{"formula": "Al3Cr5O12", "sg": "R3", "xc": "r²SCAN+U", "remark": "the magnetic order is undecided", "highest magnetic moment on any atom [μ_B]": 2.44, "Js [T]": 0.19, "FM stabilisation energy against the most favourable competing order [meV per magnetic atom]": -59.2}
{"formula": "potassium pentafluoromanganate(III)", "sg": "P4/mmm", "xc": "r²SCAN+U", "highest magnetic moment on any atom [μ_B]": 3.28, "Js [T]": 0.00, "FM stabilisation energy against the most favourable competing order [meV per magnetic atom]": -48}
{"formula": "CeNi₂P₂", "sg": "I4/mmm", "xc": "DFT (r2SCAN)", "highest magnetic moment on any atom [μ_B]": 0.70, "Js [T]": 0.00, "Fermi-level spin polarization magnitude [%]": 0.0, "FM stabilisation energy against the most favourable competing order [meV per magnetic atom]": -4}
{"formula": "GdZnAl", "sg": "P6₃/mmc", "xc": "DFT (r2SCAN)", "highest magnetic moment on any atom [μ_B]": 7.26, "Js [T]": 1.41, "Fermi-level spin polarization magnitude [%]": 1, "FM stabilisation energy against the most favourable competing order [meV per magnetic atom]": 32}
{"formula": "CrB₂O₃F₂", "sg": "C2/m", "xc": "r²SCAN+rVV10", "highest magnetic moment on any atom [μ_B]": 3.20, "Js [T]": 0.00, "FM stabilisation energy against the most favourable competing order [meV per magnetic atom]": -3}
{"formula": "potassium osmate", "sg": "I4/mmm", "xc": "DFT-PBE", "highest magnetic moment on any atom [μ_B]": 0.38, "Js [T]": 0.13, "Fermi-level spin polarization magnitude [%]": 68, "FM stabilisation energy against the most favourable competing order [meV per magnetic atom]": 0.0}
{"formula": "FeAlIrO6", "sg": "P312", "xc": "r²SCAN+U", "highest magnetic moment on any atom [μ_B]": 3.99, "Js [T]": 0.26, "Fermi-level spin polarization magnitude [%]": 9, "FM stabilisation energy against the most favourable competing order [meV per magnetic atom]": 16}
{"formula": "KIr2B", "sg": "P4/mmm", "xc": "DFT (r2SCAN)", "highest magnetic moment on any atom [μ_B]": 0.41, "Js [T]": 0.00, "Fermi-level spin polarization magnitude [%]": 0.0, "FM stabilisation energy against the most favourable competing order [meV per magnetic atom]": -0.5}